orthorhombic AlPS<sub>4</sub> in P222, No. 16 by PET-OMAD-S+D3(BJ) (machine-learned potential) (remark: doubtful: it relaxed to a cell whose proportions differ from the given one's by over 8%) → ΔE (vs. I-4 phase) 39.32 meV/atom